## CsKTeF6 (space group P312), strained +1.2% in shear between [0001] and [11-20]
DFT (PBEsol) results
median energy of the optical transitions: 8.436 eV
energy relative to the unstrained cell: 0.082 meV/atom
shear stress: 0.092 GPa

## SnZrTi2O8 (space group P422)
r2SCAN meta-GGA results
median energy of the optical transitions: 6.872 eV

## PbHfS3 (space group R-3)
DFT (PBEsol) results
median energy of the optical transitions: 3.639 eV

## ZnTe (zinc telluride) (space group P42/mnm)
r2SCAN meta-GGA results
median energy of the optical transitions: 4.732 eV

## Cd2Bi2O7 (space group C2/m)
r2SCAN meta-GGA results
median energy of the optical transitions: 3.150 eV

## ordered Ir2Te1.25S1.75 (space group P1)
LAK results
median energy of the optical transitions: 2.637 eV

## RaPtCl6 (space group R-3m), +1.5% biaxial strain in the (0001) plane
DFT-LDA results
median energy of the optical transitions: 6.019 eV

## Xe (xenon) (space group Fm-3m)
rVV10 results
median energy of the optical transitions: 9.491 eV
energy relative to the bcc structure: -10.65 meV/atom

## BaZrGeO5 (space group C2/c)
r2SCAN+rVV10 results
median energy of the optical transitions: 9.662 eV

## Ba3PbO4 (space group Amm2)
mTASK results
median energy of the optical transitions: 9.306 eV

## CaHF (calcium hydride fluoride) (space group F-43m)
DSH results
median energy of the optical transitions: 12.71 eV

## ZrS2O6 (space group P-3m1)
rev-vdW-DF2 results
median energy of the optical transitions: 7.357 eV

## CsSrBi (space group P4/nmm), at 1 GPa
HSE06+BSE results
median energy of the optical transitions: 3.092 eV

## Fr2NiF6 (space group Fm-3m)
r2SCAN meta-GGA results
median energy of the optical transitions: 10.75 eV

## Sn3HfS3Se5 (space group P3m1), -2% biaxial strain parallel to (0001)
rev-vdW-DF2 results
median energy of the optical transitions: 3.943 eV
energy relative to the unstrained cell: 8.670 meV/atom
mean in-plane stress, positive in tension: -2.845 GPa

## MgAg2F8 (space group I422), on the lattice of MgCu2F8
DFT (PBEsol) results
median energy of the optical transitions: 3.966 eV

## AgInOS (space group P21/c)
GAM results
remark: doubtful: this method may have relaxed the cell to another structure than the given one
median energy of the optical transitions: 5.151 eV

## La2PbTiO6 (space group R3)
DFT (PBEsol) results
median energy of the optical transitions: 6.066 eV

## InSbSSe2 (space group P3m1), +1% uniaxial strain along [11-20], other dimensions held
r2SCAN+rVV10 results
median energy of the optical transitions: 3.413 eV

## CN6O (space group Pnma), at 4 GPa
r2SCAN+D3(BJ) results
median energy of the optical transitions: 6.692 eV

## Fr3NaBrCl3 (space group Amm2)
DFT (PBEsol) results
median energy of the optical transitions: 9.471 eV

## kesterite copper zinc germanium sulfide (space group I-4), -2% axial strain in the [110] direction
DFT (PBEsol) results
median energy of the optical transitions: 4.004 eV
energy relative to the unstrained cell: 2.410 meV/atom
uniaxial stress, positive in tension: -2.039 GPa

## Sr4CaSnS6 (space group C2/m)
DFT (PBEsol) results
median energy of the optical transitions: 4.983 eV

## CdMg3O4 (space group Pmm2)
HSE06+BSE results
median energy of the optical transitions: 7.521 eV

## BaCaGeS4 (space group P21/m)
mBJ results
median energy of the optical transitions: 7.109 eV

## NaLiRaSnSe4 (space group I-4), -2.4% biaxial (001) strain at constant perpendicular cell length
DFT (PBEsol) results
median energy of the optical transitions: 5.060 eV
energy relative to the unstrained cell: 9.710 meV/atom
mean in-plane stress, positive in tension: -2.377 GPa

## tetragonal strontium stannate (space group I4/mcm), uniaxial strain ∥ [110]: -3.6%, transverse dimensions constant
DFT (PBEsol) results
median energy of the optical transitions: 8.750 eV
energy relative to the unstrained cell: 15.68 meV/atom
uniaxial stress, positive in tension: -10.54 GPa

## YSeO3F (space group P-1)
DFT (PBEsol) results
median energy of the optical transitions: 9.204 eV

## CaZrO3 (calcium zirconate) (space group P4/mbm)
r2SCAN meta-GGA results
median energy of the optical transitions: 8.465 eV

## CuNbO3 (space group R-3)
EV93 results
median energy of the optical transitions: 2.386 eV

## double perovskite strontium aluminum tantalate
DFT (PBEsol) results
median energy of the optical transitions: 8.670 eV

## ZnSb2O6 (zinc antimonate) (space group C2), with the lattice vectors of ZnV2O6
DFT (PBEsol) results
remark: doubtful: the cells may differ in a second way, such as a distortion that only some of them made, so their differences needn't come from the stated change
median energy of the optical transitions: 5.710 eV